First-principles data

compound & space group & method & result & expt. \\
\hline
Na$_{2}$CuP & P6$_{3}$/mmc & r2SCAN & ρ 3.22 g/cm^3; energy above the lowest-energy combination of other phases 129 meV per atom; energy of cohesion 2.70 eV/atom & - \\
Ca$_{2}$YCuS$_{4}$ & Amm2 & r2SCAN & ρ 3.50 g/cm^3; energy above the lowest-energy combination of other phases 25 meV per atom; energy of cohesion 5.02 eV/atom & - \\
Ta$_{3}$NbB$_{4}$S$_{2}$ & P3m1 & r2SCAN+rVV10 & ρ 9.31 g/cm^3; energy of cohesion 7.07 eV/atom; N(E$_{F}$) 0.34 per eV per atom & - \\
Y$_{5}$Co$_{3}$C$_{8}$Cl$_{2}$ & P1 & PBE & ρ 4.69 g/cm^3; energy above the lowest-energy combination of other phases 47 meV per atom; energy of cohesion 6.28 eV/atom; N(E$_{F}$) 0.39 per eV per atom & - \\
BaZnSb$_{2}$ & I4/mmm & r2SCAN & ρ 6.11 g/cm^3; energy above the lowest-energy combination of other phases 11 meV per atom; energy of cohesion 2.89 eV/atom; N(E$_{F}$) 0.13 per eV per atom & density 6.12 g/cm³ (SrZnBi2 type, single crystal, X-ray density, X-ray diffraction) \\
ThIrAs & F$\bar{4}$3m & PBE & ρ 11.65 g/cm^3; energy of cohesion 6.39 eV/atom; N(E$_{F}$) 0.05 per eV per atom & - \\
ScTaC$_{2}$ & R$\bar{3}$m & r2SCAN & ρ 8.87 g/cm^3; energy of cohesion 7.63 eV/atom; N(E$_{F}$) 0.12 per eV per atom & - \\
KNO3 & Pccn & PBE & ρ 2.18 g/cm^3; energy above the lowest-energy combination of other phases 23 meV per atom; energy of cohesion 4.09 eV/atom & KNO3 (Pnma): cohesive energy 1804.1 kJ/mol, or 3.7396 eV per atom (enthalpy of atomisation at 298.15 K); KNO3 (orthorhombic, Pnma): density 2.109 g/cm³ (289 K) \\